Computed values

According to DFT (r2SCAN), tetragonal RhRuHf2 [P4/mmm, tetragonal] (superlattice period 2 + 2) has a heat of formation of -0.9 eV/atom. At the DFT (PBEsol) level, TaNb2In [P2/c] (2 + 2 superlattice) shows a heat of formation of 0.2 eV/atom.